DFT-PBEsol predicts that rhombohedral Li₈GeO₆ (space group #148) has a unit cell dimension a of 5.331 Å, a cell length c of 14.69 Å, a calculated density of 3.089 g/cm3, a mean nearest-neighbour distance of 1.916 Å, a minimum distance from Ge to its nearest neighbors of 1.957 Å and a maximum first-shell bond length around germanium of 1.957 Å.